Computed values

r²SCAN run on Cu4TiTe4 (I-42m), neutral Cu-on-Ti antisite, 36-atom cell, from the pure elements finished: ΔE_f = 3.0 eV
r2SCAN+rVV10 run on NaTl2MnCl6 (I4/m), neutral Va_{Cl} defect (next to 1 Mn), 30-atom cell finished: net spin magnetic moment per cell = 13 μB, highest spin moment of any atom = 4.364 μB
PBEsol run on Zn3As2O8 (P-1) finished: formation energy from the elements = -1.4 eV atom⁻¹
PBEsol run on Cs2PbF6 (P-3m1), (11-20) facet, 9.6 Å film finished: electron affinity χ = 4.8 eV
HSE12s run on Pd2CoCuIn8 (I4/mmm) finished: calculated E_g = 0.0 eV
GLLB-SC run on BZrN2Cl (I-4m2) finished: electron band mass = 1.37 m_e
r²SCAN run on Ge5Si2C (Cm), neutral Ge vacancy (site 2 of 5), 32-atom cell, from the pure elements finished: ΔE_f = 2.3 eV
r2SCAN+rVV10 run on Pt2AuZn7 (P3m1), Ni substituting for Pt (8-fold site), 1 in 6 finished: density of states within about 0.4 eV of the Fermi energy = 0.304 states/eV per atom
HISS run on Co2AgAl (P-6m2), (11-20) facet, 8.0 Å film finished: calculated E_g = 0.0 eV
rVV10 run on corundum-type V2O3 (R-3c), Mg substituting for V, 6.25% Mg finished: density of states within about 0.4 eV of the Fermi energy = 0.723 states/eV per atom, spin polarization near E_F = 45.52 %, net spin magnetic moment per cell = 19.79 μB, highest spin moment of any atom = 1.506 μB
HSE06 run on VSn2O6 (C2/m) finished: volume = 12 A^3/atom
r²SCAN run on BaRhAl6 (P4/mmm), neutral Ba vacancy, 32-atom cell, from the pure elements (remark: doubtful) finished: ΔE_f = 3.2 eV
r²SCAN run on RhPt2 (I4/mmm), Pd_{Rh} defect, 1 in 9 (remark: doubtful: it includes the strain energy of another functional's geometry) finished: substitution energy = 0.1 eV
r²SCAN run on Mg7In (Fm-3m) finished: a-axis length = 8.975 Å
SOGGA run on FeIr3 (P4/mmm), Y_{Ir} defect (site 2 of 2), 1 in 24 finished: density of states within about 0.4 eV of the Fermi energy = 1.084 states/eV per atom, spin polarization near E_F = 1.91 %, net spin magnetic moment per cell = 0.196 μB, highest spin moment of any atom = 2.307 μB
PBEsol run on Ti3Nb3Al10 (Cmmm), neutral Va_{Al} defect (next to 6 Al, 2 Nb and 4 Ti), 32-atom cell finished: density of states within about 0.4 eV of the Fermi energy = 0.589 states/eV per atom
r²SCAN run on TiVC (I41md), (110) facet, 8.5 Å film finished: density of states within about 0.2 eV of the Fermi energy = 0.749 states/eV per atom
PBEsol run on Cu2Al5 (R-3m), neutral Va_{Cu} defect, 49-atom cell finished: density of states within about 0.4 eV of the Fermi energy = 0.353 states/eV per atom
r²SCAN run on Ga4Al2AsSb5 (P1) finished: a-axis length = 4.295 Å, cell length b = 8.585 Å, c-axis lattice parameter = 9.598 Å
PBEsol run on AuSn4Sb3 (Pmn21), neutral Sn-on-Au antisite, 32-atom cell (remark: doubtful: a reported test of magnetic order or of stability may not show what is said of it) finished: density of states within about 0.4 eV of the Fermi energy = 0.329 states/eV per atom
LDA run on Ag4SbAs3Se4 (Pm) (remark: doubtful: it includes the strain energy of another functional's geometry) finished: energy relative to the composition-weighted average of AgSbSe and AgAsSe in their Pnma forms = -0.935 meV atom⁻¹
HSE06 run on Ti5Pt4Pd (P4/mmm), (110) facet, 3.9 Å film (remark: doubtful: it includes the strain energy of another functional's geometry) finished: surface energy σ = 2.1 J/m^2
r²SCAN run on ZrCoNiSn (F-43m), Fe_{Co} defect, 1 in 8 (remark: doubtful: the cells may be in different spin or electronic states, so their differences needn't come from the stated change) finished: density of states within about 0.4 eV of the Fermi energy = 0.547 states/eV per atom
PBEsol run on Mg3CdSc6Ag2 (I4mm) finished: formation energy from the elements = -0.2 eV atom⁻¹